DFT results

r2SCAN gives B substituting for Si at the (131) twin boundary in C54 TiSi2 (one solute atom per 0.73 nm², with a the shortest axis and c the longest) (remark: not checked against measurements) a Rice-Wang change in the work of separation per solute atom (negative if embrittling) (solute left where the cleavage finds it) of 0.11 eV, a change in the work of separation per area (solute left where the cleavage finds it) of 0.02 J/m² and a free-surface segregation energy from a substitutional site in bulk TiSi2 (negative if bound) (solute left where the cleavage finds it) of -0.98 eV.
r2SCAN predicts that heavily phosphorus-doped 3C-SiC (F-43m, doping concentration 3.0×10²¹ cm⁻³, 6.25% C-site substitution) (periodic array of neutral dopants, at the undoped r2SCAN lattice, no spin-orbit coupling) (remark: not checked against measurements) has a band velocity relative to the undoped band's (corrected for the array's band folding, at the Fermi surface) of 1, a spectral weight kept by the unfolded band (at the Fermi surface) of 90 %, a share of the band on P (at the Fermi surface) of 5.3 % and a share of the band on the replaced atom before doping (at the Fermi surface) of 1.5 %.
ωB97M-V//r2SCAN+rVV10 gives the reaction Zr* + WF6(g) → [1 W in Zr's place, with 2 F adsorbed]* + ZrF4(g) at a top Zr atom (originally bonded to 6 O) on bare monoclinic ZrO2(-111) (1.33 nm² cell) (remark: not checked against measurements) a reaction energy of the conversion of -1.84 eV.
optB88-vdW//rev-vdW-DF2 predicts that the reaction TiCp(NH)Cl* → Ti(HCl)CpN* on N/Ti-terminated TiN(100) (remark: the same calculation in rev-vdW-DF2 missed its lab check; probably too high; only an estimate, as no saddle converged; the top lies below the separated reactants or products) has an activation barrier from the adsorbed reactant of 3.02 eV.